Computed values

Task: estimate the LDA result for Ta2NbRu6Pt3 (space group C2/m) (at 2 GPa).
Answer: density of states within about 0.4 eV of the Fermi level 0.741 states/eV per atom